DFT results

compound & system & theory & bond order (Wiberg) of the Hf–O linkage to the departing fragment \\
\hline
the first transition state in the aqueous cleavage of the Hf-O bond of Hf(OH)3-OY(OH)2(H2O) (a cluster model of doped or mixed HfO2) by HF with H3O⁺ & 3 further explicit waters, etchant at 1 mol/L, its parts already together, a path on which the metal first binds the new group; at this point: Hf-F forms & ωB97M-V/SMD//B3LYP-D4 & 0.52 \\